Calculated properties

compound	case	functional	remark	EB(C 1s) (adsorbate-free surface E_vac = 0, calibrated to one experimental line) [eV]
hydroxylated α-Al2O3(0001) slab carrying 15.3 bridging OH groups per square nanometer of surface	C atom (in a molecule with no bond to the surface; bonded to 2 H and 2 C) of intact adsorbed (2,4-dimethylpentadienyl)(ethylcyclopentadienyl)ruthenium, coverage 0.73 × 10¹⁴ cm⁻²	HSE06 ΔSCF on r2SCAN+rVV10 geometries	its lab check passed, but had no case like this	289.76
α-cristobalite SiO2(101) with 4.9 single silanols per nm²	C atom (in a molecule with no bond to the surface; bonded to 3 H and N; one of 4 alike) of intact adsorbed SiH2(NMe2)2, coverage 0.61 per nm²	r2SCAN ΔSCF on r2SCAN+rVV10 geometries	its lab check passed, but had no case like this	291.65